[DFT (PBEsol)] KRuTeO6 [P312], neutral O vacancy, 27-atom cell, from the pure elements (remark: not the ground state; doubtful: the cell isn't fully relaxed): formation energy E_f = 1.8 eV
[DFT (PBEsol)] C7 Hf5 Ta2 [P-1], neutral Ta-on-Hf antisite (TaHf) (site 2 of 3), 28-atom cell, from the pure elements: formation energy E_f = 0.6 eV
[r2SCAN+D3(BJ)] Mo2 S3 Se1 [R3m], neutral Mo vacancy (VMo) (site 1 of 4), 36-atom cell, from the pure elements: formation energy E_f = 6.5 eV
[HSE06 hybrid DFT] Cd4 Ge1 O16 Sn5 [P-1], neutral O vacancy (VO) (site 7 of 8), 26-atom cell, from the pure elements: formation energy E_f = 4.4 eV
[PET-MAD-S 1.6 (machine-learned potential)] Ag5 Cu1 Mg2 [Pbam], neutral Mg vacancy (VMg), 32-atom cell, from the pure elements: formation energy E_f = 1.4 eV
[r2SCAN+rVV10] CuTi2O5 [C2/c], neutral O vacancy (2-fold site), 32-atom cell, from the pure elements (remark: doubtful: it includes the strain energy of another functional's geometry): formation energy E_f = 4.5 eV
[HSE06 hybrid DFT] In3Al2AsSb4 [C2], neutral Al vacancy, 30-atom cell, from the pure elements (remark: doubtful: it includes the strain energy of another functional's geometry): formation energy E_f = 3.5 eV
[DFT (PBEsol)] Mg4 Ni1 Rh1 [P4/mmm], neutral Rh vacancy (VRh), 24-atom cell, from the pure elements: formation energy E_f = 1.4 eV
[DFT-LDA] Sb1 Ti1 V2 [P42/mmc], neutral vanadium vacancy (Vac(V)), 32-atom cell, from the pure elements (remark: doubtful: it includes the strain energy of another functional's geometry): formation energy E_f = 1.7 eV
[r2SCAN meta-GGA] Ag1 Au2 Pd4 [P1], neutral Ag vacancy (VAg) (next to 2 Ag, 2 Au and 8 Pd), 28-atom cell, from the pure elements: formation energy E_f = 1.5 eV
[r2SCAN+D3(BJ)-ATM] Bi1 N1 O5 Sr1 [P1], neutral O vacancy (VO) (site 6 of 6), 32-atom cell, from the pure elements: formation energy E_f = 1.4 eV
[r2SCAN+D3(BJ)-ATM] Mo1 Pd5 [Cmmm], neutral Pd vacancy (VPd) (site 2 of 3), 36-atom cell, Mo-rich: formation energy E_f = 1.6 eV
[HSE06 hybrid DFT] Ni1 Pd2 Sc1 [P4/mmm], neutral Pd-on-Ni antisite (PdNi), 32-atom cell, from the pure elements (remark: doubtful: it includes the strain energy of another functional's geometry): formation energy E_f = -1.4 eV
[vdW-DF2] Cr2 O6 Sc1 V1 [R3], neutral Sc-on-Cr antisite (Sc(Cr)) (site 2 of 2), 40-atom cell, from the pure elements (remark: doubtful: it includes the strain energy of another functional's geometry): formation energy E_f = -3.2 eV
[DFT (PBEsol)] O6 Sc1 Y3 [Cmc21], neutral F at an interstitial site (F(i)), 40-atom cell, from the pure elements: formation energy E_f = -0.9 eV
[HSE06 hybrid DFT] Al4 Ba2 Ga1 Si3 [P-4m2], neutral Ga-on-Al antisite (GaAl) (site 2 of 3), 30-atom cell, from the pure elements (remark: doubtful: it includes the strain energy of another functional's geometry): formation energy E_f = -0.1 eV